| formula | space group | system | functional | remark | surface energy [J/m2] | measured |
|---|---|---|---|---|---|---|
| Mg₆SSe₅ | C2/m | (010) face, 17.2 Å slab | PBEsol | - | 0.80 | - |
| Al₂LaGe₂ | P3̄m1 | (112̄0) face, 6.4 Å slab | r2SCAN | doubtful: it includes the strain energy of another functional's geometry | 0.93 | - |
| MgYPd4Sn2 | R-3m | (11-20) surface, 9.2 Å film | HSE06 | doubtful: it includes the strain energy of another functional's geometry | 1.02 | - |
| Ba2AuP | Fm-3m | (110) surface, 8.3 Å film | MS1 | doubtful: it includes the strain energy of another functional's geometry | 0.50 | - |
| La₂O | P4/mmm | (110) face, 12.8 Å slab | BEEF-vdW | doubtful: it includes the strain energy of another functional's geometry | 0.71 | - |
| selenium | Cmcm | (100) face, 12.4 Å slab | r2SCAN | doubtful: it includes the strain energy of another functional's geometry | 0.12 | Se (P3121): mean surface energy = 0.291 J/m² (sessile drop) |
| In₅Pt | I4/mcm | (110) face, 7.0 Å slab | PBEsol | - | 0.64 | - |
| Ti4AuIn3 | P4/mmm | (110) surface, 4.2 Å film | PBEsol | - | 1.50 | - |
| Rb2RhF6 | P-3m1 | (11-20) surface, 11.8 Å film | r2SCAN | - | 0.36 | - |
| strontium trisulfide | Aea2 | (010) face, 12.1 Å slab | HSE06 | - | 0.26 | - |
| AlCoTi | Cmcm | (100) face, 7.7 Å slab | HSE06 | doubtful: it includes the strain energy of another functional's geometry | 2.25 | - |
| InCuSrSe₃ | P2₁/m | (010) face, 4.0 Å slab | r2SCAN+D3(BJ)-ATM | - | 0.46 | - |